First-principles data

Li₅NbO₅ (C2/m) by r2SCAN meta-GGA → Nb 4d PDOS per atom integrated over occupied states 2.6, occupied Nb 4d band centre relative to the VBM -3.54 eV, O 2p PDOS per atom integrated over occupied states 5.2, occupied O 2p band centre relative to the VBM -1.82 eV
ScNi₄Ir (F4̄3m) by r2SCAN meta-GGA → Sc 3d PDOS per atom integrated over occupied states 2.0, band center ε_3d − E_F of occupied Sc states -2.49 eV, Ni 3d PDOS per atom integrated over occupied states 8.8, band center ε_3d − E_F of occupied Ni states -2.07 eV, Ir 5d PDOS per atom integrated over occupied states 8.1, band center ε_5d − E_F of occupied Ir states -2.65 eV
Sr₃TiGe₂O₉ (P3̄m1) by r2SCAN meta-GGA → O 2p PDOS per atom integrated over occupied states 5.1, occupied O 2p band centre relative to the VBM -2.39 eV
Rb3Au3Cl8 (C2/c) by r2SCAN+rVV10 → Rb 4p PDOS per atom integrated over occupied states 6.0, occupied Rb 4p band centre relative to the VBM -10.13 eV, Au 5d PDOS per atom integrated over occupied states 9.4, occupied Au 5d band centre relative to the VBM -3.26 eV, Cl 3p PDOS per atom integrated over occupied states 5.5, occupied Cl 3p band centre relative to the VBM -3.06 eV
Mg₅Zn₂₄ (I4̄3m) by r2SCAN meta-GGA → Zn 3d PDOS per atom integrated over occupied states 10, band center ε_3d − E_F of occupied Zn states -7.79 eV
Ti2FeGa3 (P63/mmc) by r2SCAN meta-GGA → Ti 3d PDOS per atom integrated over occupied states 2.9, band center ε_3d − E_F of occupied Ti states -1.39 eV, Fe 3d PDOS per atom integrated over occupied states 6.8, band center ε_3d − E_F of occupied Fe states -2.46 eV, Ga 4s PDOS per atom integrated over occupied states 1.0, band center ε_4s − E_F of occupied Ga states -7.44 eV
LaCeO2Se (P3m1) by r2SCAN meta-GGA → Ce 4f PDOS per atom integrated over occupied states 1.2, occupied Ce 4f band centre relative to the VBM -0.49 eV, O 2p PDOS per atom integrated over occupied states 4.7, occupied O 2p band centre relative to the VBM -4.56 eV, Se 4p PDOS per atom integrated over occupied states 4.6, occupied Se 4p band centre relative to the VBM -3.19 eV
C₆H₆Br₃N (P2₁/m) by r2SCAN+rVV10 → Br 4p PDOS per atom integrated over occupied states 5.2, occupied Br 4p band centre relative to the VBM -1.73 eV
La6Pd13Cd4 (Im-3m) by r2SCAN meta-GGA → La 5d PDOS per atom integrated over occupied states 2.1, band center ε_5d − E_F of occupied La states -2.59 eV, La 4f PDOS per atom integrated over occupied states 0.2, band center ε_4f − E_F of occupied La states -2.62 eV, Pd 4d PDOS per atom integrated over occupied states 9.3, band center ε_4d − E_F of occupied Pd states -3.10 eV
AgMgNiCl₆ (C2/c) by r2SCAN+U → Ag 4d PDOS per atom integrated over occupied states 9.6, band center ε_4d − E_F of occupied Ag states -2.89 eV, Ni 3d PDOS per atom integrated over occupied states 8.3, band center ε_3d − E_F of occupied Ni states -3.34 eV, Cl 3p PDOS per atom integrated over occupied states 5.6, band center ε_3p − E_F of occupied Cl states -2.14 eV
K₂Be₂Si₃O₉ (P2₁/c) by r2SCAN meta-GGA → K 3p PDOS per atom integrated over occupied states 6.0, occupied K 3p band centre relative to the VBM -11.17 eV, Si 3p PDOS per atom integrated over occupied states 0.9, occupied Si 3p band centre relative to the VBM -4.42 eV, O 2p PDOS per atom integrated over occupied states 5.2, occupied O 2p band centre relative to the VBM -2.62 eV
HfRhSn (F-43m) by r2SCAN meta-GGA → Hf 5d PDOS per atom integrated over occupied states 2.7, band center ε_5d − E_F of occupied Hf states -2.05 eV, Rh 4d PDOS per atom integrated over occupied states 8.4, band center ε_4d − E_F of occupied Rh states -2.59 eV, Sn 5s PDOS per atom integrated over occupied states 1.3, band center ε_5s − E_F of occupied Sn states -7.55 eV
Ca₂YZn₂ (P4/mbm) by r2SCAN meta-GGA → Y 4d PDOS per atom integrated over occupied states 2.7, band center ε_4d − E_F of occupied Y states -1.17 eV, Zn 3d PDOS per atom integrated over occupied states 10, band center ε_3d − E_F of occupied Zn states -7.36 eV
Rh5Ga2Sb (Pbam) by r2SCAN meta-GGA → Rh 4d PDOS per atom integrated over occupied states 8.4, band center ε_4d − E_F of occupied Rh states -2.58 eV, Ga 4s PDOS per atom integrated over occupied states 1.1, band center ε_4s − E_F of occupied Ga states -7.35 eV, Ga 4p PDOS per atom integrated over occupied states 2.0, band center ε_4p − E_F of occupied Ga states -3.98 eV
CaScF₅ (Immm) by r2SCAN meta-GGA → Sc 3d PDOS per atom integrated over occupied states 1.0, occupied Sc 3d band centre relative to the VBM -2.05 eV, F 2p PDOS per atom integrated over occupied states 5.7, occupied F 2p band centre relative to the VBM -1.24 eV
Mg2SnVO6 (P1) by r2SCAN+U → O 2p PDOS per atom integrated over occupied states 5.2, occupied O 2p band centre relative to the VBM -3.41 eV
Ni₂MnTe₃ (P2₁/m) by r2SCAN+rVV10 → Te 5p PDOS per atom integrated over occupied states 4.4, band center ε_5p − E_F of occupied Te states -3.40 eV
La₂MnGe₃ (Fmmm) by r2SCAN meta-GGA → Ge 4s PDOS per atom integrated over occupied states 1.3, band center ε_4s − E_F of occupied Ge states -8.93 eV, Ge 4p PDOS per atom integrated over occupied states 2.9, band center ε_4p − E_F of occupied Ge states -2.92 eV
MnRuAs₆ (C2/m) by r2SCAN meta-GGA → As 4p PDOS per atom integrated over occupied states 3.4, band center ε_4p − E_F of occupied As states -3.58 eV
selenate jarosite RbFe₃(SeO₄)₂(OH)₆ by r2SCAN+U → Se 4p PDOS per atom integrated over occupied states 1.4, occupied Se 4p band centre relative to the VBM -6.26 eV, O 2p PDOS per atom integrated over occupied states 5.0, occupied O 2p band centre relative to the VBM -3.30 eV
Sr₂ZnTeO₆ (C2/m) by r2SCAN meta-GGA → Zn 3d PDOS per atom integrated over occupied states 9.9, occupied Zn 3d band centre relative to the VBM -4.19 eV, Te 5s PDOS per atom integrated over occupied states 0.7, occupied Te 5s band centre relative to the VBM -9.24 eV, Te 5p PDOS per atom integrated over occupied states 1.2, occupied Te 5p band centre relative to the VBM -5.20 eV
ScMgIn (P6₃/mmc) by r2SCAN meta-GGA → Sc 3d PDOS per atom integrated over occupied states 2.1, band center ε_3d − E_F of occupied Sc states -1.54 eV, In 5s PDOS per atom integrated over occupied states 1.4, band center ε_5s − E_F of occupied In states -5.97 eV, In 5p PDOS per atom integrated over occupied states 3.1, band center ε_5p − E_F of occupied In states -2.24 eV
Mo₃S₄ (P1̄) by r2SCAN meta-GGA → Mo 4d PDOS per atom integrated over occupied states 5.2, band center ε_4d − E_F of occupied Mo states -3.32 eV, S 3p PDOS per atom integrated over occupied states 4.3, band center ε_3p − E_F of occupied S states -5.06 eV
CaNi (Pnma) by r2SCAN meta-GGA → Ni 3d PDOS per atom integrated over occupied states 9.1, band center ε_3d − E_F of occupied Ni states -1.62 eV
LiGdPo2 (R-3m) by r2SCAN+rVV10 → Gd 5d PDOS per atom integrated over occupied states 1.9, occupied Gd 5d band centre relative to the VBM -2.40 eV, Gd 4f PDOS per atom integrated over occupied states 7.1, occupied Gd 4f band centre relative to the VBM -5.53 eV, Po 6p PDOS per atom integrated over occupied states 4.7, occupied Po 6p band centre relative to the VBM -2.01 eV
Na₂GeP₂ (Ibam) by r2SCAN meta-GGA → Ge 4s PDOS per atom integrated over occupied states 1.3, occupied Ge 4s band centre relative to the VBM -9.41 eV, Ge 4p PDOS per atom integrated over occupied states 2.5, P 3p PDOS per atom integrated over occupied states 4.1, occupied P 3p band centre relative to the VBM -1.99 eV
Ba₂PrPaO₆ (P2₁/c) by r2SCAN meta-GGA → Pa 5f PDOS per atom integrated over occupied states 1.5, occupied Pa 5f band centre relative to the VBM -1.29 eV, O 2p PDOS per atom integrated over occupied states 4.9, occupied O 2p band centre relative to the VBM -1.45 eV
Er₂Co₃Ge₅ (C2/c) by r2SCAN meta-GGA → Ge 4p PDOS per atom integrated over occupied states 2.9, band center ε_4p − E_F of occupied Ge states -3.87 eV
La₂PtCuAs₂O₂ (P4̄m2) by r2SCAN meta-GGA → O 2p PDOS per atom integrated over occupied states 4.7, band center ε_2p − E_F of occupied O states -3.94 eV
TlAgSnF₆ (P312) by r2SCAN meta-GGA → Sn 5s PDOS per atom integrated over occupied states 0.5, occupied Sn 5s band centre relative to the VBM -7.44 eV, Sn 5p PDOS per atom integrated over occupied states 0.7, occupied Sn 5p band centre relative to the VBM -5.13 eV, F 2p PDOS per atom integrated over occupied states 5.6, occupied F 2p band centre relative to the VBM -3.76 eV
Ca₂FeRhSn₄ (Amm2) by r2SCAN meta-GGA → Sn 5p PDOS per atom integrated over occupied states 3.1, band center ε_5p − E_F of occupied Sn states -2.96 eV
Ce₂FeO₂S₂ (C2/m) by r2SCAN meta-GGA → Ce 5d PDOS per atom integrated over occupied states 1.3, occupied Ce 5d band centre relative to the VBM -4.73 eV, Ce 4f PDOS per atom integrated over occupied states 1.2, occupied Ce 4f band centre relative to the VBM -0.48 eV, Fe 3d PDOS per atom integrated over occupied states 6.3, occupied Fe 3d band centre relative to the VBM -3.51 eV